Formula  Space group  System  Functional  Remark  Solution energy E_sol at solute saturation [eV]  Volume difference relative to the pure host [Å³ per solute atom]
Pd7Se2  P21/c  dilute Si solute  r2SCAN meta-GGA  it replaces Se  0.04  -4.9